Calculated properties

cubic K2TeBr6 [Fm-3m]
functional: r2SCAN+rVV10
formation enthalpy: -1.1 eV per atom

rhombohedral CaSc2MgZn4 [R-3m]
functional: DFT (r2SCAN)
formation enthalpy: -0.3 eV per atom

triclinic C13H22SSi2 [P-1]
functional: r2SCAN+rVV10
formation enthalpy: 0.0 eV per atom

vacancy-ordered double perovskite rubidium hexabromostannate(IV) [Fm-3m]
functional: r2SCAN+rVV10
formation enthalpy: -1.4 eV per atom